Computed values

initially bare diamond(100), with symmetric dimers (2×1), then modified (added F: 4.0 per nm²), recoil ejection of F from the surface, single trajectory, topmost F bonded to 1 surface C atom and given 5.59 eV of kinetic energy along the outward normal, 1.01 nm² supercell, T = 0 K
functional: r2SCAN molecular dynamics
peak pull-back force F_max(F): 4.41 eV/Å
height gained by the fluorine atom at the force maximum: 0.44 Å
emission angle with respect to the normal at the moment the fluorine escapes the surface: 17 °
in-plane E_k of the F recoil as it escapes the surface: 0.06 eV
E_k(slab) when the F gets clear of the surface: 0.35 eV
largest substrate-atom displacement u_max at the instant the emitted F gets clear: 0.13 Å